We ran PBEsol+SOC on the (001) LaCrS3 surface in #62 (6.5 Å film) and found that its highest spin moment of any atom is 2.912 μ_B and its largest orbital moment magnitude on any atom is 0.024 μ_B.

We ran HSE06 on MgCu2V2O8 in #12 (remark: not the ground state) and found that its highest spin moment of any atom is 0.728 μ_B.

We ran HSE06 on VNbO4 in #119 and found that its highest spin moment of any atom is 1.661 μ_B.

When N substituting for O in CaWO4 in I41/amd (1 in 24) is calculated with HSE06 (remark: doubtful: differences from other cells or methods may come from unequal k-meshes, smearings or other settings), the highest spin moment of any atom is 0.627 μ_B.

We ran r2SCAN+rVV10 on the (110) surface of MoMnAs in F-43m (9.9 Å film) (remark: doubtful) and found that its highest spin moment of any atom is 3.114 μ_B.

When the F_O defect (site 1 of 4) in K2PbO2 (potassium plumbite) in #2 (1 in 16) is calculated with HSE06 (remark: doubtful: the result may have an error that comes from the set-up or the analysis), the highest spin moment of any atom is 0.080 μ_B.

When BaLa2RuO6 in #148 is calculated with PBEsol, the highest spin moment of any atom is 1.240 μ_B.

When CuMoO4 (copper(II) molybdate) in #63 is calculated with rev-vdW-DF2, the highest spin moment of any atom is 0.609 μ_B.